{"formula": "CuSiO3", "sg": "No. 51", "case": "Se_Cu, 1/8 substitution", "xc": "PBEsol+DMFT", "remark": "not the ground state", "largest local d moment surviving at long times in the paramagnet [μB]": 0.875, "maximum equal-time d-shell moment [μB]": 0.944}